Computed values

Crystal  System  Method  Remark  E<sub>C</sub>,K − E<sub>CBM</sub> (undoped host) [eV]  Valence-band maximum minus the K valence-valley energy, undoped host [eV]
2H-MoTe<sub>2</sub> (P63/mmc) with 6.25% of the Te atoms replaced by N (1.6×10²¹ cm⁻³)  ordered uncharged dopants in a bulk layered crystal, r2SCAN+rVV10-optimized lattice of the undoped material, spin-orbit effects ignored  TASK on r2SCAN+rVV10 geometries  not checked against measurements  0.027  0.040